Calculated properties

| formula | space group | system | functional | remark | result |
|---|---|---|---|---|---|
| α-PdCl2(110) | - | top Pd atom (originally bonded to 4 Cl) carrying 1 TMEDA (TMEDA = tetramethylethylenediamine), 1.55 nm² cell | r²SCAN+rVV10 | - | Bader charge of the Pd atom 0.73 e; total Bader charge of the ligands 0.52 e; outward displacement of the Pd atom 1.52 Å; length of the Pd atom's shortest bond to the surface 2.34 Å; number of the Pd atom's remaining bonds to the surface 2 |
| bare amorphous InGaZnO4 | - | Cl atom (bonded to Si; Cl-Si 2.09 Å; one of 2 alike) of intact adsorbed SiCl4, coverage 0.86 per nm² | PBEsol ΔSCF on r²SCAN+rVV10 geometries | not checked against measurements; one small patch, and a learned potential made the glass; at best metastable, as a reacted form is lower | core-level Cl 2p3/2 binding-energy shift (relative to Cl bonded to Si in gaseous SiCl4) -1.65 eV |
| w-Al0.67Sc0.33N(0001) capacitor (Nb(110) electrodes, shorted, V = 0) | - | 8 cation planes thick, ordered alloy with zigzag chains of the rarer cation, bcc Nb strained to fit the film, abrupt single-domain model, planes counted from the interface that the polarization points away from | r²SCAN+rVV10 | not checked against measurements; the electrode is strained by up to 5.1% | density of states at the Fermi level in cation plane 7 0.012 per eV per cation; density of states at the Fermi level in cation plane 8 0.058 per eV per cation |
| Ni5Al3 | Cmmm, orthorhombic | Ni self-interstitial (Ni_i), Ni-Ni split interstitial at Ni site, oriented near ⟨001⟩, cell with a < b | PBEsol + dilute-defect thermodynamics | not checked against measurements | effective (Arrhenius) formation energy at 300 °C (stoichiometric crystal) 3.81 eV; effective (Arrhenius) formation energy at 300 °C (0.2 at.% excess Al) 3.97 eV; effective (Arrhenius) formation energy at 300 °C (0.2 at.% excess Ni) 3.64 eV |
| Ni2Al3 | P-3m1 | (10-12) surface, outer planes as cut: AlNi/AlNi/Al/AlNi at depths of 0.0/0.5/1.3/2.0 Å, axes: 4.0 × 4.0 × 4.9 Å | RPBE//rev-vdW-DF2 | not checked against measurements | work function 4.50 eV |
| Cu vacancy on Al-terminated C2/m CuAl(11-1) | - | topmost atoms moved to the most stable positions found in the ideal cut's cell, axes with β = 125° | PBEsol + transition-state theory with r²SCAN vibrations | the same calculation in r2SCAN missed its lab check on pure metals' adatoms; a lower path may exist; another, rearranged cut of this plane is lower; this form of the face wouldn't be stable in equilibrium | log10 of the defect's own diffusion coefficient in cm²/s at 300 °C (along [1-10]) -14.7 |
| amorphous indium gallium zinc oxide with an atomic ratio of In:Ga:Zn = 1:1:4 | - | In atom (neighbours O at 2.08, 2.13, 2.13, 2.20 and 2.21 Å; nearest metal Zn at 3.03 Å; 3.76 Å from the defect) at interstitial H (charge 0; as H on metal; nearest metals Zn at 1.7 Å, Zn at 1.7 Å, Zn at 3.3 Å, Ga at 3.4 Å and In at 3.5 Å) | LAK on r²SCAN geometries | a learned potential made the glass; the structure isn't a minimum in HSE06; the isotropic part lacks core polarization; this form is never the stable one in HSE06 | isotropic ¹¹⁵In hyperfine coupling -57.3 MHz; principal ¹¹⁵In hyperfine value (smallest in size) -56.3 MHz; principal ¹¹⁵In hyperfine value (middle in size) -57.1 MHz; principal ¹¹⁵In hyperfine value (largest in size) -58.5 MHz |
| Al2O3 on GaN(0001) | - | O atom (bonded to 3 Al at 1.74 to 1.87 Å; 3.6 Å from the defect's centre; 2.9 Å into the amorphous Al2O3 from the interface at the Ga face (0001) of GaN) at an O vacancy (charge +2; 2.7 Å into the amorphous Al2O3 from the interface at the Ga face (0001) of GaN) in a stack | HSE06 ΔSCF | atoms' shifts narrowly missed their lab check; one small model of the interface; the glass has partly ordered; includes a wider rearrangement of the stack; atoms move off their sites | core-level O 1s binding-energy shift (relative to the same atom without the defect) 1.21 eV |